Simulation summary

Formula	Case	Method	Remark	Result
gaseous BCpMe2	name: (cyclopentadienyl)dimethylborane	ωB97M-V//ωB97X-D3(BJ)	-	cation relaxation energy (E_relaxed − E_neutral geometry) -0.32 eV
gaseous Pt(C2Me2)(CO)2	name: (2-butyne)dicarbonylplatinum	ωB97M-V//ωB97X-D3(BJ)	-	cation relaxation energy (E_relaxed − E_neutral geometry) -0.29 eV
gaseous Co(vtms)(CO)(NO)	name: carbonyl(nitrosyl)(vinyltrimethylsilane)cobalt	ωB97M-V//ωB97X-D3(BJ)	spin-contaminated	energy change of the cation on relaxation from the neutral geometry (with rearrangement) -0.43 eV; ΔE_relax (anion, neutral geometry → anion geometry) -0.31 eV
gaseous La(NEtMe)2(OH)	name: bis(ethylmethylamido)(hydroxo)lanthanum	ωB97M-V//ωB97X-D3(BJ)	-	cation relaxation energy (E_relaxed − E_neutral geometry) -0.71 eV; ΔE_relax (anion, neutral geometry → anion geometry) -0.06 eV
gaseous Ni(allyl)(hfac)	name: (allyl)(hexafluoroacetylacetonato)nickel	ωB97M-V//ωB97X-D3(BJ)	-	energy change of the cation on relaxation from the neutral geometry (with rearrangement) -0.02 eV; ΔE_relax (anion, neutral geometry → anion geometry) -0.37 eV
gaseous Te(OH)(OtBu)	name: (tert-butoxo)(hydroxo)tellurium	ωB97M-V//ωB97X-D3(BJ)	-	cation relaxation energy (E_relaxed − E_neutral geometry) -0.27 eV
gaseous S(NMe2)2	name: bis(dimethylamido)sulfur	ωB97M-V//ωB97X-D3(BJ)	-	cation relaxation energy (E_relaxed − E_neutral geometry) -1.00 eV
gaseous CoCp(py)	name: (cyclopentadienyl)(pyridine)cobalt	ωB97M-V//ωB97X-D3(BJ)	-	cation relaxation energy (E_relaxed − E_neutral geometry) -0.02 eV
gaseous LaH(iPr)2	name: hydridodiisopropyllanthanum	ωB97M-V//ωB97X-D3(BJ)	-	cation relaxation energy (E_relaxed − E_neutral geometry) -0.80 eV; anion energy change on relaxation from the neutral geometry (with rearrangement) -0.18 eV